DFT results

We ran PBEsol on the (010) surface of Ni2Si (space group Pmmn) (7.5 Å film) and found that its near-Fermi-level density of states (DOS, window half-width ≈ 0.2 eV) is 0.660 states/eV per atom.
We ran HISS on HfTa5W6(001) (space group Immm, no. 71) (20.5 Å thick film) and found that its near-Fermi-level density of states (DOS, window half-width ≈ 0.2 eV) is 0.776 states/eV per atom.